DFT results

At the r2SCAN+rVV10 level, a film of WN(10-12) on CuBS2(110) (remark: this method failed a lab check: work of separation) shows an ideal work of separation (W_sep) of 2.70 J/m^2.
According to r2SCAN+rVV10, Fm-3m LaS(100) on I4/mmm WSi2(001) has an ideal work of separation (W_sep) of 1.93 J/m^2, a shortest interfacial contact distance of 2.87 angstrom and a contact potential difference Φ(film) − Φ(substrate) of -2.56 eV.